* AlAg (P4/mmm): MACE-MPA-0 (machine-learned potential) enthalpy of mixing ΔH_mix with respect to pure Fm3̄m aluminum and Fm3̄m silver -16.88 meV/atom